DFT results

Compound	Case	Theory	Remark	¹⁷O quadrupole coupling C_Q (eQV_zz/h) [MHz]
a-InGaZnO$_4$ (cooling rate 270 K/ps)	O atom (bonded to 1 In, 1 Ga and 2 Zn; to 1 In, 1 Ga and 1 Zn without the defect; 2.52 Å from the defect) at an O vacancy holding one H (charge -1; as H on metal; the missing O was bonded to 1 In, 1 Ga and 1 Zn; nearest metals Zn at 1.6 Å, In at 2.0 Å, Ga at 2.5 Å, Zn at 3.1 Å and Zn at 3.5 Å)	HSE06 on r²SCAN geometries	such values missed their lab check; a learned potential made the glass; it may ionize in a larger cell; metals trap two of the electrons, and in HSE06 such forms are almost never as stable as charge +1; includes a lasting rearrangement of the glass	-2.18